When the Va_S defect in cubic zinc monosulfide (total magnetic moment 1 μB for q = -1 and 0 μB for q = -2) is calculated with HISS (remark: such values missed their lab check), the vertical optical transition energy for electron ionization at q = -2 is 1.08 eV and the vertical PL energy, valence band hole captured by the defect at q = -2 is 2.84 eV. We ran PW6B95-D3(BJ)//ωB97X-D3(BJ) on the gas-phase abstraction TiCpCl3 + GeH3 → TiCpCl2 + GeH3Cl (remark: the same calculation in ωB97M-V missed its lab check on activation energies) and found that its enthalpy of the doublet transition state relative to the separated reactants at 298 K is -9.0 kJ mol⁻¹. We ran hybrid DFT (HSE06) on a Si atom (bonded to 3 O at 1.63 to 1.73 Å; 1.4 Å from the defect's centre; 0.9 Å into the amorphous SiO2 from the SiO2/HfO2 interface nearest the channel's upper face) at an O vacancy (charge 0; 1.0 Å into the amorphous SiO2 from the SiO2/HfO2 interface nearest the channel's upper face) in a stack of HfO2/SiO2 on a (110)-oriented silicon substrate (remark: one small model of the interface) and found that its net charge on Si from ground-state IAO population analysis is 1.08 e. We ran DFT (r2SCAN) on a free-standing 0.59 nm diameter [10-10] nanowire of Ti (P63/mmc) (8 atoms per repeat, 300 K, current along the wire) (remark: not checked against measurements; partly reconstructed from the ideal cut; magnetic here, unlike the bulk, perhaps spuriously; a lower magnetic state may have been missed) and found that its ballistic conductance at E − E_F = -0.2 eV is 0.751 G₀, its ballistic conductance at E − E_F = -0.1 eV is 0.988 G₀, its ballistic conductance at E − E_F = +0.1 eV is 0.872 G₀ and its ballistic conductance at E − E_F = +0.2 eV is 0.651 G₀. When the gas-phase reaction e⁻ + BBr3·THF → [BBr2·THF]⁺ + Br + 2 e⁻ (thf: tetrahydrofuran) is calculated with CCSD(T)//ωB97X-D3(BJ) (remark: not checked against measurements), the E_th (thermochemical, 0 K) is 9.11 eV. We ran transition-state theory with Eckart tunneling on PBE0-D3(BJ)//ωB97X-D3(BJ) on the gas-phase protolysis MoHCp2I + HI → MoCp2I2 + H2 (remark: the same calculation in ωB97M-V missed its lab check on rates) and found that its log10 rate constant (cm3 molecule-1 s-1, 100 °C, high-P limit) is -26.7, its log10 rate constant (cm3 molecule-1 s-1, 200 °C, high-P limit) is -23.8, its log10 rate constant (cm3 molecule-1 s-1, 300 °C, high-P limit) is -21.8 and its log10 rate constant (cm3 molecule-1 s-1, 400 °C, high-P limit) is -20.5. We ran r²SCAN with half a core hole on an O atom (of a hydroxyl; neighbours Ga at 1.89 Å (which has 4 O), Ga at 2.03 Å (6 O); H at 0.974 Å; 0.97 Å from the defect) at interstitial H (charge +1; as a hydroxyl; nearest metals Ga at 2.3 Å, Ga at 2.5 Å, Ga at 2.5 Å, Ga at 2.7 Å and Ga at 3.2 Å) in indium gallium oxide (amorphous, 1 In per 5 Ga) (1 eV broadening, energies calibrated against the measured ZnO peak) (remark: not checked against measurements; a learned potential made the glass) and found that its O K-edge XANES peak height (absolute cross section, peak 1 of 3) is 1.19 Mb, its X-ray absorption cross-section σ at the 2nd of 3 O K-edge peaks is 1.28 Mb and its O K-edge absorption cross section at the 3rd of 3 peaks is 0.81 Mb. When the reaction Si3H8* → SiH3SiH2* + SiH3* on Ni/Si-terminated NiSi(111) precovered with 1.9 Me-amd per nm² (1.54 nm² cell, Me-amd: N,N'-dimethylacetamidinate) is calculated with harmonic transition-state theory on RPBE//rev-vdW-DF2 (remark: the layer rearranges into a higher form than its reference, and a lower one may exist; the search may have missed a lower arrangement of the layer; the barrier may be far too high, as the top wasn't joined to the reactant; no saddle, as the path falls straight to the products), the log₁₀(k_−1/s⁻¹), reverse step, per site with θ = 1 for each reacting adsorbate, T = 300 °C is -12.2 and the base-10 logarithm of the reaction probability per incident gas molecule at 300 °C, if not blocked by the layer is -15.8. We ran LAK on r²SCAN geometries on an H atom (nearest O at 0.966 and 2.48 Å; its O has Ga at 1.94 Å (which has 6 O), In at 2.28 Å (6 O)) at an O vacancy with one H 3.0 Å away (charge 0; as a hydroxyl; the missing O was bonded to 1 In and 2 Ga; the metals nearest to the vacant site are Ga at 1.4 Å, In at 1.7 Å, Ga at 1.7 Å, Ga at 3.3 Å and Ga at 3.4 Å) in amorphous In-Ga-Zn-O (In:Ga:Zn = 1:4:1) (remark: a learned potential made the glass; it may ionize in a larger cell) and found that its spin-up minus spin-down s-electron count in the atomic PAW sphere is 0.000 electrons. We ran DFT (r2SCAN) on K substituted at the Ir position in non-crystalline Ir45Ta55 (site average) (remark: a learned potential made the glass) and found that its Bader charge of K is 0.48 e, its volume of the Bader basin of K is 12.8 Å³, its local magnetic moment of K is 0 μ_B and its shortest interatomic distance from K is 2.69 Å. When the reaction SiHCl3* → SiHCl2* + Cl* on Co/Si-terminated CoSi(100) precovered with 8.5 Cl per nm² (1.17 nm² cell) is calculated with harmonic transition-state theory on RPBE//rev-vdW-DF2 (remark: the surface itself rearranges; the saddle has no imaginary mode on a rigid slab; the layer rearranges into a higher form than its reference, and a lower one may exist; the reactant is unbound in this method, so this means little), the lg(k_fwd/s⁻¹) at 200 °C is -35.1, the lg(k_fwd/s⁻¹) at 300 °C is -27.1 and the lg(k_fwd/s⁻¹) at 400 °C is -21.4. We ran RPBE//rev-vdW-DF2 on decomposition of adsorbed Ti(CH3)2 to adsorbed Ti(CH3) and adsorbed CH3 on Si/Ti-terminated Ti5Si3(0001) (remark: the program warned about an electronic state) and found that its energy barrier for the surface reaction from the adsorbed initial state is 0.69 eV.